Formula; Space group; Theory; G [GPa]; E [GPa]
Ti₃Os₅Ge₂; R3̄m; r²SCAN; 141; 361
Zr₃C₂As₂; R3̄m; r²SCAN; 112; 273
Sc6FePd2; P-62m; r²SCAN; 19; 53
GaAl2Se3; P-3c1; r2SCAN+D4; 17; 43
Na₁₅SrO(CN₂)₇(OH); Cm; r2SCAN+rVV10; 24; 61
Sc₄Co₂GaGe; P4/mmm; r²SCAN; 57; 143
W₄Ni₅Pt₃; P2; r²SCAN; 117; 309
CaAl2As2; R-3m; r2SCAN+rVV10; 45; 109
KCa2Ni2Ru4Si2P4; I4/mmm; r²SCAN; 50; 126
Rb4AsBr3; P21; r2SCAN+rVV10; 7; 18
Sc₂BiAs; P4/nmm; r²SCAN; 44; 109
TaCrMnSi₆; I4mm; r²SCAN; 153; 361